Calculations on a single Si vacancy in the near-interface region of SiO2 on (110)-oriented Si (depth 1.0 Å in Si (interface 1), 1 O + 3 Si coordination) with HSE06 hybrid DFT (remark: one site in one model; one charge is only metastable; includes a wider rearrangement of the stack; this method missed its lab check) yield a vertical CTL (-2 → -1) referenced to the Si VBM of 1.28 eV, an E_rel (q: -2 → -1, after the vertical transition) of 0.25 eV and a mass-weighted structural difference between the equilibrium geometries in charge states -1 and -2 of 2.7 amu^½ Å.
With HSE06 hybrid DFT, we obtain for interstitial H near the interface of HfO2/SiO2 on Si(001) (0.2 Å into the amorphous SiO2 from interface 1, the upper (001) face of Si against SiO2, bonded to 2 Si at charge +1, bonded to 1 Si at charge -1) (remark: one site in one model; a metastable level; this method missed its lab check; includes rebonding) a vertical CTL (0 → -1) referenced to the Si VBM of 1.27 eV, an E_rel (q: 0 → -1, after the vertical transition) of 0.61 eV, a vertical CTL (-1 → 0) referenced to the Si VBM of 0.44 eV, an E_rel (q: -1 → 0, after the vertical transition) of 0.23 eV and a mass-weighted structural difference between the equilibrium geometries in charge states 0 and -1 of 8.2 amu^½ Å.
Calculations on a Si3≡Si• dangling bond near the HfO2/Si(001) interface (depth 0.6 Å in the Si, upper (001) face against HfO2, interface 1) with HSE06 hybrid DFT (remark: one site in one model; this method failed its lab check; includes rebonding) yield a vertical CTL (0 → -1) referenced to the Si VBM of 1.17 eV, an E_rel (q: 0 → -1, after the vertical transition) of 0.31 eV, a vertical CTL (-1 → 0) referenced to the Si VBM of 0.43 eV, an E_rel (q: -1 → 0, after the vertical transition) of 0.43 eV and a mass-weighted structural difference between the equilibrium geometries in charge states 0 and -1 of 5.5 amu^½ Å.